Computed values

Calculations on HfZrO4 (P21/m) (+1.6% biaxial strain in the (001) plane) with GGA-PBEsol yield a longest distance from Zr to its first shell of neighbours of 2.086 Å and a strain normal to the (001) plane of -1.236 %.

Calculations on MoWO6 (Pmm2, No. 25) (uniaxial strain ε = -0.75% along [001]) with GGA-PBEsol yield an energy relative to the unstrained cell of 0.581 meV/atom and a uniaxial stress, positive in tension of -1.276 GPa.